First-principles data

Calculations on an Ir-for-Hf substitution in monoclinic HfO2 [P21/c] (charge 0, spin 1/2, about C1 symmetry, nucleus: Hf with 7 O at 2.04 to 2.22 Å, 3.18 Å from the atom with the most spin) with PBEsol on HSE06 geometries yield a net spin on the atom (in its Voronoi cell) of 0.003 electrons.
With DD-PBE0 on HSE06 geometries, we obtain for a Si-for-Al substitution adjacent to a C-for-Al substitution in α-Al2O3 [R-3c] (charge -1, spin 1/2, about C1 symmetry, nucleus: Si with 3 O at 1.61 to 1.63 Å and 1 C at 1.79 Å, part of the defect, 1.79 Å from the atom with the most spin) a net spin on the atom (in its Voronoi cell) of 0.005 electrons.
With HSE06, we obtain for a N interstitial adjacent to a Cl-for-C substitution in 4H-SiC (4H polytype, charge -1, spin 1/2, on the hexagonal site of C, about Cs symmetry, nucleus: Si with 3 C at 1.90 Å, 1 Cl at 1.94 Å and 3 Si at 2.51 Å, with the most spin) a net spin on the atom (in its Voronoi cell) of 0.278 electrons, a net s spin on the atom (in its PAW sphere) of 0.042 electrons, a net p spin on the atom (in its PAW sphere) of 0.076 electrons and a net d spin on the atom (in its PAW sphere) of 0.032 electrons.
With DD-PBE0 on HSE06 geometries, we obtain for an Os-for-Mg substitution in MgO (charge +1, spin 1/2, about D4h symmetry, nucleus: Os with 6 O at 2.07 to 2.14 Å, part of the defect and with the most spin) a net spin on the atom (in its Voronoi cell) of 0.796 electrons.
Calculations on a Re interstitial in Si (charge 0, spin 1/2, about D2 symmetry, nucleus: Si with 4 Si at 2.35 to 2.36 Å, 4.5 Å from the atom with the most spin, mean of 4 alike, the higher in axial coupling's size of 2 such) with PBEsol on HSE06 geometries (remark: not a gapped ground state in this method) yield a net spin on the atom (in its Voronoi cell) of 0.007 electrons.
With HSE06, we obtain for a vacancy on the P sublattice adjacent to a S-for-P substitution in InP (charge +1, spin 1/2, about C1 symmetry, nucleus: In with 2 P at 2.63 to 2.71 Å and 2 In at 3.22 to 3.23 Å, 3.22 Å from the atom with the most spin) (remark: this charge is never the stable one) a net spin on the atom (in its Voronoi cell) of 0.155 electrons, a net s spin on the atom (in its PAW sphere) of -0.007 electrons, a net p spin on the atom (in its PAW sphere) of 0.105 electrons and a net d spin on the atom (in its PAW sphere) of 0.016 electrons.
With r²SCAN on HSE06 geometries, we obtain for Ga on Si's site next to P on Si's site in α-quartz SiO2 [P3221] (charge +1, spin 1/2, about C1 symmetry, nucleus: P with 4 O at 1.50 to 1.54 Å, part of the defect, 4.32 Å from the atom with the most spin) (remark: HSE06, which gave the structure, may spread the hole too far) a net spin on the atom (in its Voronoi cell) of 0.000 electrons.
Calculations on a Ta-for-Hf substitution adjacent to an Al-for-Hf substitution in ZrHfO4 [Pc] (polar orthorhombic phase, Hf and Zr in alternate (001) planes, charge +1, spin 1/2, about C1 symmetry, nucleus: Hf with 7 O at 2.02 to 2.47 Å, 2.47 Å from the atom with the most spin) with r²SCAN on HSE06 geometries yield a net spin on the atom (in its Voronoi cell) of -0.006 electrons.
Calculations on a vacancy on the Ga sublattice adjacent to a S-for-P substitution in GaP (charge 0, spin 1, about C3v symmetry, nucleus: Ga with 4 P at 2.34 to 2.37 Å, 2.34 Å from the atom with the most spin, mean of 3 alike) with HSE06 yield a net spin on the atom (in its Voronoi cell) of 0.005 electrons, a net s spin on the atom (in its PAW sphere) of -0.003 electrons, a net p spin on the atom (in its PAW sphere) of -0.003 electrons and a net d spin on the atom (in its PAW sphere) of 0.007 electrons.
With r²SCAN on HSE06 geometries, we obtain for a Hf-for-Y substitution adjacent to a F-for-O substitution in C-type Y2O3 (charge -2, spin 1, on the Y site with 6 O at a mean 2.28 Å, about C1 symmetry, nucleus: Y with 6 O at 2.23 to 2.39 Å, 3.8 Å from the atom with the most spin) a net spin on the atom (in its Voronoi cell) of 0.138 electrons.
With r²SCAN on HSE06 geometries, we obtain for a Sb-for-Sn substitution adjacent to a N-for-O substitution in rutile SnO2 [P42/mnm] (charge +1, spin 1/2, about Cs symmetry, nucleus: Sn with 6 O at 2.05 to 2.09 Å, 4.71 Å from the atom with the most spin) a net spin on the atom (in its Voronoi cell) of -0.001 electrons.
Calculations on a Pt-for-Zn substitution in ZnO (charge -1, spin 1/2, about Cs symmetry, nucleus: Pt with 3 O at 2.04 to 2.29 Å and 2 Zn at 2.67 to 2.68 Å, part of the defect and with the most spin) with r²SCAN on HSE06 geometries yield a net spin on the atom (in its Voronoi cell) of 0.571 electrons.
Calculations on La on Zr's site next to Y on Zr's site in ZrSiO4 [I41/amd] (charge 0, spin 1, about C1 symmetry, nucleus: La with 8 O at 2.30 to 2.48 Å, part of the defect, 4.85 Å from the atom with the most spin) with r²SCAN on HSE06 geometries (remark: the defect's images may have set the spin's place) yield a net spin on the atom (in its Voronoi cell) of 0.019 electrons.
With PBEsol on HSE06 geometries, we obtain for an Os-for-Zr substitution in monoclinic ZrO2 (charge -1, spin 1/2, about C1 symmetry, nucleus: Zr with 7 O at 2.04 to 2.29 Å, 3.34 Å from the atom with the most spin) a net spin on the atom (in its Voronoi cell) of 0.002 electrons.
With DD-PBE0 on HSE06 geometries, we obtain for a vacancy on the N sublattice adjacent to a Be-for-Al substitution in AlN (charge -1, spin 1/2, about Cs symmetry, nucleus: Al with 4 N at 1.86 to 1.91 Å, 5.86 Å from the atom with the most spin, mean of 2 alike) a net spin on the atom (in its Voronoi cell) of 0.009 electrons.
Calculations on a Zr-for-La substitution adjacent to a N-for-O substitution in A-La2O3 (charge +3, spin 1/2, on the O site with 4 La at a mean 2.39 Å, about C1 symmetry, nucleus: La with 7 O at 2.31 to 2.94 Å and 1 N at 2.70 Å, 2.7 Å from the atom with the most spin) with r²SCAN on HSE06 geometries yield a net spin on the atom (in its Voronoi cell) of 0.022 electrons.
Calculations on Fe on Ga's site next to Li on Ga's site in beta-Ga2O3 [C2/m] (charge -2, spin 5/2, on the Ga site with 6 O at a mean 2.00 Å and the Ga site with 6 O at a mean 2.00 Å, about C1 symmetry, nucleus: Fe with 6 O at 1.86 to 2.24 Å, part of the defect and with the most spin) with DD-PBE0 on HSE06 geometries yield a net spin on the atom (in its Voronoi cell) of 4.290 electrons.
With PBEsol on HSE06 geometries, we obtain for a C-vacancy complex in Ge (at the measured lattice, charge -2, spin 1, about Cs symmetry, nucleus: Ge with 4 Ge at 2.46 to 2.49 Å, 7.11 Å from the atom with the most spin, mean of 2 alike) a net spin on the atom (in its Voronoi cell) of 0.034 electrons.